r²SCAN run on PbBiO(PO4) (P-1) finished: elongation ratio of the Wulff shape = 1.127, flatness of the minimum-surface-energy crystal shape = 1.66, dominant facet family's share of the equilibrium crystal shape (ECS) area = 28 %, mean specific surface energy of the Wulff polyhedron = 0.39 J m-2, energy of formation for a particle 5 nanometres in size = -1.875 eV/atom, sphericity of the equilibrium crystal shape = 0.85
r²SCAN run on Zr5N6 (C2/m) finished: elongation ratio of the Wulff shape = 1.02, flatness of the minimum-surface-energy crystal shape = 1.006, dominant facet family's share of the equilibrium crystal shape (ECS) area = 65 %, mean specific surface energy of the Wulff polyhedron = 1.32 J m-2, energy of formation for a particle 5 nanometres in size = -1.680 eV/atom, sphericity of the equilibrium crystal shape = 0.82
r2SCAN+rVV10 run on Ag7Cd6 (R-3m) finished: elongation ratio of the Wulff shape = 1.04, flatness of the minimum-surface-energy crystal shape = 1, mean specific surface energy of the Wulff polyhedron = 1.01 J m-2, energy of formation for a particle 5 nanometres in size = 0.144 eV/atom, sphericity of the equilibrium crystal shape = 0.98
r²SCAN run on ZrNb2C3 (P-3m1) finished: elongation ratio of the Wulff shape = 1, flatness of the minimum-surface-energy crystal shape = 1, dominant facet family's share of the equilibrium crystal shape (ECS) area = 100 %, mean specific surface energy of the Wulff polyhedron = 1.60 J m-2, energy of formation for a particle 5 nanometres in size = -0.601 eV/atom, sphericity of the equilibrium crystal shape = 0.81
r2SCAN+rVV10 run on Ba4In2Te2Se5 (P4/mbm) finished: elongation ratio of the Wulff shape = 1.27, flatness of the minimum-surface-energy crystal shape = 1, dominant facet family's share of the equilibrium crystal shape (ECS) area = 26 %, mean specific surface energy of the Wulff polyhedron = 0.61 J m-2, energy of formation for a particle 5 nanometres in size = -1.573 eV/atom, sphericity of the equilibrium crystal shape = 0.96
r²SCAN run on Zr4SiC2 (Cmcm) finished: elongation ratio of the Wulff shape = 1.07, flatness of the minimum-surface-energy crystal shape = 1.03, dominant facet family's share of the equilibrium crystal shape (ECS) area = 49 %, mean specific surface energy of the Wulff polyhedron = 1.92 J m-2, energy of formation for a particle 5 nanometres in size = -0.631 eV/atom, sphericity of the equilibrium crystal shape = 0.89
r²SCAN run on CaO2 (I4/mmm) finished: elongation ratio of the Wulff shape = 1, flatness of the minimum-surface-energy crystal shape = 3.25, dominant facet family's share of the equilibrium crystal shape (ECS) area = 57 %, mean specific surface energy of the Wulff polyhedron = 0.40 J m-2, energy of formation for a particle 5 nanometres in size = -2.031 eV/atom, sphericity of the equilibrium crystal shape = 0.72
r2SCAN+rVV10 run on GdNi2Ga (Pmma) finished: elongation ratio of the Wulff shape = 1.11, flatness of the minimum-surface-energy crystal shape = 1.49, dominant facet family's share of the equilibrium crystal shape (ECS) area = 35 %, mean specific surface energy of the Wulff polyhedron = 1.624 J m-2, energy of formation for a particle 5 nanometres in size = -0.315 eV/atom, sphericity of the equilibrium crystal shape = 0.91
r²SCAN run on C40 NbSi2 (P6222) finished: elongation ratio of the Wulff shape = 1.09, flatness of the minimum-surface-energy crystal shape = 1, mean specific surface energy of the Wulff polyhedron = 2.01 J m-2, energy of formation for a particle 5 nanometres in size = -0.306 eV/atom, sphericity of the equilibrium crystal shape = 0.95
r2SCAN+rVV10 run on Zr5Ge2Te2 (Cmce) finished: elongation ratio of the Wulff shape = 1.02, flatness of the minimum-surface-energy crystal shape = 2.06, dominant facet family's share of the equilibrium crystal shape (ECS) area = 48 %, mean specific surface energy of the Wulff polyhedron = 1.13 J m-2, energy of formation for a particle 5 nanometres in size = -0.747 eV/atom, sphericity of the equilibrium crystal shape = 0.85
r²SCAN run on Nb4AlC2 (Cmcm) finished: elongation ratio of the Wulff shape = 1.01, flatness of the minimum-surface-energy crystal shape = 1.06, dominant facet family's share of the equilibrium crystal shape (ECS) area = 41 %, mean specific surface energy of the Wulff polyhedron = 2.39 J m-2, energy of formation for a particle 5 nanometres in size = -0.278 eV/atom, sphericity of the equilibrium crystal shape = 0.92
r²SCAN run on MnSi2 (P4/mmm) finished: elongation ratio of the Wulff shape = 1.03, flatness of the minimum-surface-energy crystal shape = 1, mean specific surface energy of the Wulff polyhedron = 1.652 J m-2, energy of formation for a particle 5 nanometres in size = -0.022 eV/atom, sphericity of the equilibrium crystal shape = 0.93
r2SCAN+rVV10 run on AgGe2Sb3 (Cc) finished: elongation ratio of the Wulff shape = 1.13, flatness of the minimum-surface-energy crystal shape = 1.08, dominant facet family's share of the equilibrium crystal shape (ECS) area = 23 %, mean specific surface energy of the Wulff polyhedron = 0.571 J m-2, energy of formation for a particle 5 nanometres in size = 0.275 eV/atom, sphericity of the equilibrium crystal shape = 0.95
r²SCAN run on Ba3NiO4 (R-3c) finished: elongation ratio of the Wulff shape = 1, flatness of the minimum-surface-energy crystal shape = 1.185, dominant facet family's share of the equilibrium crystal shape (ECS) area = 51 %, mean specific surface energy of the Wulff polyhedron = 0.67 J m-2, energy of formation for a particle 5 nanometres in size = -2.273 eV/atom, sphericity of the equilibrium crystal shape = 0.95
r²SCAN run on Hf2TiO6 (P4_2/mnm) finished: elongation ratio of the Wulff shape = 1.48, flatness of the minimum-surface-energy crystal shape = 1, dominant facet family's share of the equilibrium crystal shape (ECS) area = 60 %, mean specific surface energy of the Wulff polyhedron = 1.132 J m-2, energy of formation for a particle 5 nanometres in size = -3.479 eV/atom, sphericity of the equilibrium crystal shape = 0.88
r²SCAN run on LaCoGe (P4/nmm) finished: elongation ratio of the Wulff shape = 1, flatness of the minimum-surface-energy crystal shape = 2.362, mean specific surface energy of the Wulff polyhedron = 0.75 J m-2, energy of formation for a particle 5 nanometres in size = -0.445 eV/atom
r²SCAN run on Hf8ON2 (C2/m) finished: elongation ratio of the Wulff shape = 1.01, flatness of the minimum-surface-energy crystal shape = 1.096, dominant facet family's share of the equilibrium crystal shape (ECS) area = 17 %, mean specific surface energy of the Wulff polyhedron = 2.13 J m-2, energy of formation for a particle 5 nanometres in size = -0.982 eV/atom, sphericity of the equilibrium crystal shape = 0.96
r²SCAN run on Zn3(BO3)2 (P-1) finished: elongation ratio of the Wulff shape = 1.34, flatness of the minimum-surface-energy crystal shape = 1.43, dominant facet family's share of the equilibrium crystal shape (ECS) area = 39 %, mean specific surface energy of the Wulff polyhedron = 0.73 J m-2, energy of formation for a particle 5 nanometres in size = -2.006 eV/atom, sphericity of the equilibrium crystal shape = 0.84
r2SCAN+U run on hexagonal elpasolite Cs2NaCrF6 finished: elongation ratio of the Wulff shape = 1.47, flatness of the minimum-surface-energy crystal shape = 1, dominant facet family's share of the equilibrium crystal shape (ECS) area = 84 %, mean specific surface energy of the Wulff polyhedron = 0.33 J m-2, energy of formation for a particle 5 nanometres in size = -3.087 eV/atom
r²SCAN run on Sc3MgIr4 (R-3m) finished: elongation ratio of the Wulff shape = 1.01, flatness of the minimum-surface-energy crystal shape = 1, mean specific surface energy of the Wulff polyhedron = 2.21 J m-2, energy of formation for a particle 5 nanometres in size = -0.684 eV/atom, sphericity of the equilibrium crystal shape = 0.96
r²SCAN run on Nd6P4Te (Cmcm) finished: elongation ratio of the Wulff shape = 1.03, flatness of the minimum-surface-energy crystal shape = 1, dominant facet family's share of the equilibrium crystal shape (ECS) area = 55 %, mean specific surface energy of the Wulff polyhedron = 0.78 J m-2, energy of formation for a particle 5 nanometres in size = -1.459 eV/atom, sphericity of the equilibrium crystal shape = 0.85
r2SCAN+rVV10 run on Nb5S2 (I4/mmm) finished: elongation ratio of the Wulff shape = 1, flatness of the minimum-surface-energy crystal shape = 4.8, dominant facet family's share of the equilibrium crystal shape (ECS) area = 70 %, mean specific surface energy of the Wulff polyhedron = 0.82 J m-2, energy of formation for a particle 5 nanometres in size = -0.510 eV/atom, sphericity of the equilibrium crystal shape = 0.63
r2SCAN+rVV10 run on Sc4SeS4 (C2/m) finished: elongation ratio of the Wulff shape = 1.05, flatness of the minimum-surface-energy crystal shape = 1.038, dominant facet family's share of the equilibrium crystal shape (ECS) area = 62 %, mean specific surface energy of the Wulff polyhedron = 0.71 J m-2, energy of formation for a particle 5 nanometres in size = -2.023 eV/atom, sphericity of the equilibrium crystal shape = 0.83
r²SCAN run on Ba3CrO5 (I4/mcm) finished: elongation ratio of the Wulff shape = 1.13, flatness of the minimum-surface-energy crystal shape = 1, dominant facet family's share of the equilibrium crystal shape (ECS) area = 46 %, mean specific surface energy of the Wulff polyhedron = 0.74 J m-2, energy of formation for a particle 5 nanometres in size = -2.685 eV/atom, sphericity of the equilibrium crystal shape = 0.931
r²SCAN run on Sc5Te6 (C2/m) finished: elongation ratio of the Wulff shape = 1, flatness of the minimum-surface-energy crystal shape = 1.02, dominant facet family's share of the equilibrium crystal shape (ECS) area = 66 %, mean specific surface energy of the Wulff polyhedron = 0.365 J m-2, energy of formation for a particle 5 nanometres in size = -1.308 eV/atom, sphericity of the equilibrium crystal shape = 0.81
r²SCAN run on AgAu(CN)4 (P2/c) (remark: with most of the surface rearranged) finished: elongation ratio of the Wulff shape = 1.153, flatness of the minimum-surface-energy crystal shape = 1.3, dominant facet family's share of the equilibrium crystal shape (ECS) area = 35 %, mean specific surface energy of the Wulff polyhedron = 0.12 J m-2, energy of formation for a particle 5 nanometres in size = 0.585 eV/atom, sphericity of the equilibrium crystal shape = 0.85
r2SCAN+rVV10 run on stannite CuZn2InSe4 finished: elongation ratio of the Wulff shape = 1.04, flatness of the minimum-surface-energy crystal shape = 1, dominant facet family's share of the equilibrium crystal shape (ECS) area = 55.8 %, mean specific surface energy of the Wulff polyhedron = 0.57 J m-2, energy of formation for a particle 5 nanometres in size = -0.568 eV/atom, sphericity of the equilibrium crystal shape = 0.92
r²SCAN run on CrMnB2 (Amm2) finished: elongation ratio of the Wulff shape = 1.02, flatness of the minimum-surface-energy crystal shape = 1.025, mean specific surface energy of the Wulff polyhedron = 2.81 J m-2, energy of formation for a particle 5 nanometres in size = -0.244 eV/atom, sphericity of the equilibrium crystal shape = 0.92
r2SCAN+rVV10 run on Li2Ba2Zn15 (R-3m) finished: elongation ratio of the Wulff shape = 1, flatness of the minimum-surface-energy crystal shape = 1.077, dominant facet family's share of the equilibrium crystal shape (ECS) area = 32 %, mean specific surface energy of the Wulff polyhedron = 0.92 J m-2, energy of formation for a particle 5 nanometres in size = -0.053 eV/atom, sphericity of the equilibrium crystal shape = 0.96
r²SCAN run on Ba2AuScO4 (P4/mmm) finished: elongation ratio of the Wulff shape = 1.35, flatness of the minimum-surface-energy crystal shape = 1, dominant facet family's share of the equilibrium crystal shape (ECS) area = 55 %, mean specific surface energy of the Wulff polyhedron = 0.92 J m-2, energy of formation for a particle 5 nanometres in size = -2.632 eV/atom, sphericity of the equilibrium crystal shape = 0.92
r2SCAN+rVV10 run on Sr3Cu11 (Immm) finished: elongation ratio of the Wulff shape = 1.04, flatness of the minimum-surface-energy crystal shape = 1.106, dominant facet family's share of the equilibrium crystal shape (ECS) area = 44 %, mean specific surface energy of the Wulff polyhedron = 1.13 J m-2, energy of formation for a particle 5 nanometres in size = 0.162 eV/atom, sphericity of the equilibrium crystal shape = 0.95
r2SCAN+rVV10 run on Ni2SbTe2 (P63/mmc) finished: elongation ratio of the Wulff shape = 1, flatness of the minimum-surface-energy crystal shape = 3.222, dominant facet family's share of the equilibrium crystal shape (ECS) area = 61 %, mean specific surface energy of the Wulff polyhedron = 0.49 J m-2, energy of formation for a particle 5 nanometres in size = -0.180 eV/atom, sphericity of the equilibrium crystal shape = 0.74